| formula | symmetry | case | theory | remark | electron effective mass [m_0] |
|---|---|---|---|---|---|
| C$_{14}$H$_{14}$Cl$_{2}$N$_{2}$O$_{4}$Pt | No. 15 | 1.5 GPa | HSE06+D3 | - | 2.88 |
| pyrochlore scandium disilicate | - | [001], [110] shear strain component = +4.5% | PBEsol | - | 2.48 |
| BaSr$_{2}$Lu$_{2}$O$_{6}$ (barium strontium lutetium oxide) | No. 139 | - | r²SCAN+D3(BJ)-ATM | - | 1.12 |
| TlPbSbBr$_{6}$ | No. 149 | - | HSE12s | - | 0.49 |
| HfWO$_{5}$ (hafnium tungsten oxide) | No. 6 | - | WC | - | 0.98 |
| C$_{16}$H$_{4}$Cl$_{4}$N$_{4}$ | No. 2 | -0.5% (010) biaxial strain | r²SCAN+D3(BJ) | - | 3.87 |
| Mg$_{4}$CdHgS$_{6}$ (magnesium cadmium mercury sulfide) | No. 1 | - | PBEsol | - | 0.23 |
| Ag3GeF7 | R3m | +3% uniaxial strain along [11-20] | PBEsol | - | 0.44 |
| C$_{7}$H$_{10}$O$_{5}$ | No. 4 | 3 GPa | r²SCAN+D3(BJ) | doubtful: two programs disagree under rVV10 | 3.86 |
| Li$_{2}$MnSiSe$_{4}$ | No. 121 | +2.25% (001) biaxial strain | PBEsol | - | 1.44 |
| RbAlSe$_{2}$O$_{8}$ | No. 164 | 16 GPa | mBJ | - | 0.63 |
| Fr$_{2}$SnH$_{6}$ (francium tin hydride) | No. 164 | - | SCAN | - | 0.33 |